AgInSe2 (R-3m), Cd substituting for Ag, 1 in 7
functional: r2SCAN
substitution energy E_sub: -1.0 eV

Mn2SrGe2 (Fmmm, No. 69)
functional: PBEsol+SOC
near-Fermi-level density of states (DOS, window half-width ≈ 0.4 eV): 0.788 states/eV per atom
largest orbital moment magnitude on any atom: 0.022 μ_B

BaSO4 (Pnma), (100) surface, 4.4 Å film
functional: PBEsol
electron affinity: 1.5 eV

Ba2P7Br (P21/m), Ge substituting for P (site 5 of 5), 1 in 28
functional: BLYP+D3
remark: doubtful: it includes the strain energy of another functional's geometry
substitution energy E_sub: 1.3 eV